Crystal & Symmetry & System & Theory & Remark & Result \\
\hline
In₅CoY & #123 & - & r²SCAN & - & modulus of rigidity 40.4 GPa; E-modulus 103 GPa \\
Ti₃NiTe₆ & #163 & without spin polarization & r²SCAN & - & D_calc 6.63 g/cm³; cohesive energy 3.93 eV per atom; D(EF) 0.524 per eV per atom \\
Li4CoO3(O2) & C2/m & - & r2SCAN+U & - & maximum on-site magnetic moment 1.00 Bohr magnetons; magnetization 0.00 T \\
VCoO₃F & #11 & - & r2SCAN+U & - & energy relative to competing phases 17 meV/atom \\
FeWB₃ & #186 & - & the learned potential PET-OMATPES, at its own relaxed structure and not DFT's & - & mean atomic volume of the MLFF-optimized structure 9.07 Å³/atom; formation energy ΔEf with structures relaxed and evaluated by a machine-learned interatomic potential -0.082 eV per atom; formation energy with respect to competing phases, with relaxations and energies from the same ML interatomic potential 230 meV/atom \\
Nb₂LaRb₂O₇Cl & #123 & - & r2SCAN+rVV10 & - & bulk modulus 65 GPa \\
BiCaLi & #62 & - & r2SCAN+rVV10 & - & D_calc 5.54 g/cm³; energy relative to competing phases -85 meV/atom; cohesive energy 3.10 eV per atom \\
VFe₃Mn₂O₈ & #12 & - & a learned potential, on a structure that the potential relaxed and DFT didn't & - & equilibrium volume V0 from ML force field relaxation only (no DFT relaxation) 10.80 Å³/atom; MLIP formation energy (MLIP-relaxed structure, no DFT relaxation) -1.983 eV per atom; machine-learned force field energy above the hull of competing phases (MLFF-optimised geometry, not optimised by DFT) 35 meV/atom \\
HfPa₃S₄ & #221 & - & r²SCAN & - & net magnetic moment μ 0.00 μ_B/atom \\
AlScF₆ & #225 & - & HSE06 & - & computed lowest direct bandgap 9.20 eV; D_calc 2.77 g/cm³; energy relative to competing phases -7 meV/atom \\
SrBaP₄N₈ & #44 & - & r²SCAN & - & net magnetic moment μ 0.00 μ_B/atom \\
Cu2IO6 & C2 & - & r2SCAN+rVV10 & - & D_calc 6.08 g/cm³; energy relative to competing phases 38 meV/atom; cohesive energy 3.45 eV per atom \\
AlInZnTe₄ & #82 & - & r2SCAN+rVV10 & - & atomic volume 31.8 Å³/atom \\
Dy3In14Mo4S32 & R3m & - & r²SCAN & 4f moments left out; the magnetic order is undecided & net magnetic moment μ 0.02 μ_B/atom \\
Th2IrPt3Ge4 & P4mm & - & r²SCAN & - & atomic volume 18.9 Å³/atom \\
OsNiTi₂ & #225 & - & r²SCAN & - & atomic volume 14.1 Å³/atom \\
PtEuH₃ & #221 & - & r²SCAN & - & bulk modulus 111 GPa \\
Na₂CsBP₂ & #139 & gap: HSE06, wavelength: 589, thickness: 500 & r2SCAN with independent particles and HSE06's gap, where absorption reaches 1 per μm & by direct transitions alone, 0.23 eV above the indirect gap & E(α = 1 μm⁻¹) 2.92 eV \\
Sn₂Mn₅Ta₃ & #166 & - & r²SCAN & - & net magnetic moment μ 1.12 μ_B/atom \\
Sr3Bi2Fe2O9 & Imm2 & - & r2SCAN+rVV10 & - & maximum on-site magnetic moment 3.56 Bohr magnetons; magnetization 0.02 T; modulus of the electron spin polarization P(EF) 73 %; energy advantage of parallel spin alignment over the best alternative arrangement -224 meV per magnetic atom \\
Ta3Nb5N12 & Pm & - & r²SCAN & - & ΔEf -1.18 eV per atom \\
La₂PBr₂ & #166 & - & r2SCAN+rVV10 & - & net magnetic moment μ 0.00 μ_B/atom \\
TcTiBaRaO₆ & #8 & - & r2SCAN+rVV10 & - & D_calc 7.64 g/cm³; energy relative to competing phases 13 meV/atom; cohesive energy 6.19 eV per atom \\
Sr2LuTaO6 & P21/c & - & G0W0 from r2SCAN (with r2SCAN's spin-orbit coupling added) & - & computed spin-orbit-corrected G0W0 minimum direct gap 5.81 eV; lowest direct bandgap relative to the fundamental bandgap (one-shot GW with spin-orbit interaction) 0.03 eV \\